NiZrTiSi$_{3}$ (Amm2); BEEF-vdW; E$_{f}$ -0.48 eV per atom